First-principles data

[r²SCAN shifted to the HSE06 gap+SOC] orthorhombic Ba2CaBi2 (Cmc2_1): calculated onset above band gap = 0.19 eV, onset of direct absorption at 10 per μm = 1.81 eV, direct absorption at 589 nm = 22 per μm, efficiency of an ideal solar cell 0.5 μm thick by direct absorption = 26.0 %
[r²SCAN+U shifted to the HSE06 gap] orthorhombic CsCoPdF6 (Imma): calculated onset above band gap = 0.03 eV, onset of direct absorption at 10 per μm = 2.43 eV, direct absorption at 589 nm = 5.1 per μm, efficiency of an ideal solar cell 0.5 μm thick by direct absorption = 22.6 %